| Compound | Space group | Case | Theory | Remark | Result |
|---|---|---|---|---|---|
| cubic inverse perovskite Ca3GeO | - | O diffusing interstitially, ion charge: -2, path: the easiest | r2SCAN on a learned potential's paths | - | migration barrier 0.43 eV |
| Sr2Al6O11 | Pnnm | Sr vacancy (V_Sr) diffusion, ion charge: 2, path: the easiest | r2SCAN on a learned potential's paths | - | migration barrier 2.12 eV |
| polar orthorhombic HfO2 | - | vacancy-assisted diffusion of substitutional La on Hf sites, charge state -5 | DFT-r2SCAN | The r2SCAN search in 96 sites also met a path whose top is at only about 2.7 eV | migration barrier (within the (0 1 0) plane) 3.16 eV; top of the highest hop in which the guest moves 2.93 eV; upper bound on the migration barrier (in all three dimensions) 4.43 eV |
| SiO2 | - | He migration by the interstitial mechanism, α-quartz, charge 0 | RPA+ on HSE06's orbitals | this method missed its lab check | migration barrier (along [0 0 1]) 0.27 eV |
| anatase TiO2 | - | Cu diffusing interstitially, charge state +1 | RPA+ on r2SCAN's orbitals | this method missed its lab check | migration barrier (in all three dimensions) 0.61 eV |
| hexagonal BN | - | Ag diffusing interstitially, charge state 0, unpaired electrons: 1 | DFT-r2SCAN | - | migration barrier (within the (0 0 1) plane) 0.08 eV |
| Sc2O3 | - | Ni migration by the interstitial mechanism, bixbyite, charge 0 | CCSD(T) embedded in RPA+ | this method missed its lab check | migration barrier (in all three dimensions) 0.91 eV |
| θ-Al2O3 | - | Cl diffusing interstitially, charge state -1 | RPA+ on HSE06's orbitals | this method missed its lab check | migration barrier (along [0 1 0]) 0.39 eV |
| AlN | - | Si migration by the interstitial mechanism, wurtzite, charge +4 | DFT-HSE06 | r2SCAN's barrier changed by +0.40 eV from the smaller supercell to the larger, so it may not be converged in the cell's size; r2SCAN's value in the smaller cell, where this and the later corrections are taken, differs from the larger cell's by 0.41 eV; this method missed its lab check | migration barrier (within the (0 0 1) plane) 2.86 eV |
| ordered crystalline InGaZnO4 | - | Ag diffusing interstitially, charge state +1 | DFT-r2SCAN | - | migration barrier (along [0 1 0]) 0.38 eV; upper bound on the migration barrier (within the (0 0 1) plane) 0.54 eV; upper bound on the migration barrier (in all three dimensions) 3.19 eV |
| bulk 2H-WS2 | - | Co diffusing interstitially, charge state +1, unpaired electrons: 2 | DFT-r2SCAN | - | migration barrier (within the (0 0 1) plane) 0.54 eV |
| zinc-blende ZnSe | - | He diffusing interstitially, charge state 0 | DFT-r2SCAN | - | migration barrier (in all three dimensions) 0.65 eV |
| β-Ga2O3 | - | Ca diffusing interstitially, charge state +2 | RPA+ on r2SCAN's orbitals | this method missed its lab check | migration barrier (along [0 1 0]) 0.64 eV |
| zinc-blende GaAs | - | La diffusing interstitially, charge state +3 | RPA+ on r2SCAN's orbitals | - | migration barrier (in all three dimensions) 1.28 eV |
| stannite Cu2CdSnS4 | - | Cu diffusing interstitially, ion charge: 1, path: the easiest | r2SCAN on a learned potential's paths | - | migration barrier 0.10 eV |
| zinc-blende CdTe | - | Mg diffusing interstitially, charge state +2 | RPA+ on r2SCAN's orbitals | this method missed its lab check | migration barrier (in all three dimensions) 0.63 eV |